Computed values

LAK predicts that In substituting for Cd (3-fold site) in Cd2AsBr (space group R3m) (1 in 14) has a computed energy of the lowest unoccupied state relative to the highest occupied state of 0.000 eV.
DFT (LDA) gives neutral Ge on the Hg site in stannite Cu2HgGeS4 (space group I-42m) (under +1.5% of biaxial strain in the (001) plane, 32-atom cell) a computed energy of the lowest unoccupied state relative to the highest occupied state of 0.000 eV.
PBE+D3(BJ) gives O substituting for N (site 2 of 4) in In5GaN6 (space group Pmm2) (1 in 12) a computed energy of the lowest unoccupied state relative to the highest occupied state of 0.000 eV.
PBEsol+D3(BJ) predicts that As substituting for S (site 2 of 2) in SnSSe (space group P3m1) (1 in 8) has a computed energy of the lowest unoccupied state relative to the highest occupied state of 0.000 eV.
DFT-PBE predicts that Zn substituting for In (site 2 of 2) in InAl2Sb3 (space group P3m1) (25% Zn) has a computed energy of the lowest unoccupied state relative to the highest occupied state of 0.000 eV.
HSE03 gives a neutral Se-site vacancy in WMoSe2Te2 (space group P-6m2) (24-atom cell) a computed energy of the lowest unoccupied state relative to the highest occupied state of 0.046 eV.
TPSS predicts that Nb substituting for Sn (site 3 of 4) in Sn2S3Se (space group P1) (1 in 8) (remark: doubtful: the moment doesn't fit the electron count, so bands are partly filled on this k-mesh) has a computed energy of the lowest unoccupied state relative to the highest occupied state of 0.000 eV.
DFT (LDA) gives neutral Te on the W site (next to 3 Se and 3 Te) in W2Se3Te (space group P3m1) (24-atom cell) a computed energy of the lowest unoccupied state relative to the highest occupied state of 0.000 eV.